r²SCAN run on NiAs-type MnSb (P63/mmc), (11-24) surface finished: surface formation energy = 0.72 J/m²
r2SCAN+rVV10 run on monoclinic PrB2O4Cl (021) surface (P2_1) finished: surface formation energy = 1.11 J/m²
r²SCAN run on tetragonal LiLu(NO3)4 (112) surface (I-4) finished: surface formation energy = 0.06 J/m²
r²SCAN run on cubic Ni9Rh4In3 (111) surface (P-43m) finished: surface formation energy = 1.78 J/m²